Simulation summary

LiNi6O7 [C2/m] | r2SCAN meta-GGA | bulk modulus 200 GPa
MgZn7O8 [Cm] | r2SCAN meta-GGA | bulk modulus 147 GPa
InRbCsSb$_{2}$ [Pnma] | r2SCAN+rVV10 | bulk modulus 14 GPa
AuLi$_{2}$ [Fm$\bar{3}$m] | DFT (PBEsol) | bulk modulus 31 GPa
Sc$_{3}$BN [R$\bar{3}$m] | r2SCAN meta-GGA | bulk modulus 109 GPa
Sn$_{4}$PtNi$_{2}$ [R$\bar{3}$m] | r2SCAN meta-GGA | bulk modulus 116 GPa
Ir$_{3}$TlSb$_{2}$Te$_{6}$ [C2/m] | r2SCAN meta-GGA | bulk modulus 58 GPa
Ag$_{5}$Ca [P6/mmm] | r2SCAN meta-GGA | bulk modulus 77 GPa
Be$_{11}$Co$_{2}$ [I$\bar{4}$3m] | r2SCAN meta-GGA | bulk modulus 140 GPa
Ba4Mn2O7 [Cmce] | r2SCAN meta-GGA | bulk modulus 96 GPa
SnBeLi$_{2}$Te$_{4}$ [I$\bar{4}$2m] | r2SCAN+rVV10 | bulk modulus 33 GPa
BaSr3Sc2Ga2O10 [P1] | r2SCAN meta-GGA | bulk modulus 119 GPa